Simulation summary

DFT-PBEsol run on AlCo3Mn2 (P-3m1) finished: ρ_el-ph (T = 300 K, lowest-resistivity direction) = 45.83 μΩ·cm, mean spin polarization of the phonon-limited electrical conductivity = 100 %, magnitude of the mean phonon-limited current spin polarization = 100 %, highest spin polarisation of the phonon-limited conductivity along any direction = 100 %
r2SCAN, with HSE06's ε∞ run on Gd3FeO6 (Cmc21) finished: maximum thickness-extensional electromechanical coupling k_t² = 0.2 %, highest longitudinal piezoelectric g constant = 14.6 mV m/N, maximum energy harvesting figure of merit e31,f²/ε = 0.6 GPa, largest squared coupling factor of the thickness-shear mode = 0.7 %
hybrid DFT (HSE06) run on AlGaCu2Se4 (I-4) finished: formation energy per atom = -0.7 eV/atom
r2SCAN+rVV10 run on Ta2Sr4O9 (P-3c1) finished: theoretical density = 6.28 g/cm³, formation energy with respect to competing phases = 51 meV/atom, cohesive energy E_c = 6.62 eV/atom
the Boltzmann equation for a metal (r2SCAN, scaled by Ziman's formula, with PBEsol's spin-orbit correction) run on HfSc3N4 (Pm-3m), spin-orbit: if heavy finished: phonon contribution to the electrical resistivity at 77 K (Ziman formula) = 0.61 μΩ·cm
DFT (r2SCAN) run on NaZnGe (Imm2) finished: lowest principal value of ρ_e-ph at room temperature from the r2SCAN functional = 93.81 μΩ·cm, ρ_max/ρ_min over crystal directions in r2SCAN = 1.12, Ziman resistivity ρ_e-ph at T = 77 K (r²SCAN) = 21.56 μΩ·cm, r2SCAN phonon-limited TCR at room temperature = 0.343 % per K, Drude relaxation time at room temperature (r2SCAN) = 4.5 fs, intraband plasma energy at the r2SCAN level = 3.30 eV
DFT (r2SCAN) run on In3Zn2Nd2 (Cmcm) finished: average volume per atom = 24 Å3/atom
r2SCAN, from the Fermi surface run on Sc3SiS2 (Immm) finished: average plasma frequency = 4.14 eV
r2SCAN+U run on CrHf2O6 (P-1) (remark: without scattering by spins) finished: lattice thermal conductivity along the a axis at room temperature from the Boltzmann transport equation with r2SCAN+U = 14.87 W m⁻¹ K⁻¹, r2SCAN+U phonon thermal conductivity in the b direction at room temperature from the Boltzmann transport equation = 11.26 W m⁻¹ K⁻¹, lattice thermal conductivity along the c axis at room temperature (BTE, r2SCAN+U) = 11.39 W m⁻¹ K⁻¹, largest eigenvalue of κ_lat (r2SCAN+U, phonon BTE, T = 300 K) = 15.12 W m⁻¹ K⁻¹, r2SCAN+U BTE mean phonon thermal conductivity at room temperature neglecting phonon-isotope scattering = 12.28 W m⁻¹ K⁻¹
r2SCAN+rVV10 run on SnY2Te (P4/mmm) finished: magnetization M = 0.0 μB per atom
DFT (r2SCAN) run on Ta3B2 (301) (P4/mbm) finished: surface energy per unit area = 3.5 J/m²
DFT (r2SCAN) run on CdAg2SiSe4 (I-42m) finished: magnetization M = 0.0 μB per atom
DFT (r2SCAN) run on Au13Li3 (211) (Amm2) finished: surface energy per unit area = 0.9 J/m²
DFT (r2SCAN) run on Pt2Ge3 (P-4c2) finished: formation energy per atom = -0.1 eV/atom
r2SCAN+rVV10 run on TiAsTe (Immm) finished: magnetization M = 0.0 μB per atom
G0W0@r2SCAN run on Au3Nb (I4/mmm) finished: excited-electron lifetime at 2 eV from one-shot GW = 2.62 fs, electron inelastic mean free path λ at 2 eV in the G0W0 approximation = 1.9 nm, electron inelastic mean free path λ at 5 eV in the G0W0 approximation = 1.2 nm, G0W0 hole lifetime at 2 eV = 6.4 fs, inelastic scattering length of holes at 2 eV in the G0W0 approximation = 4.2 nm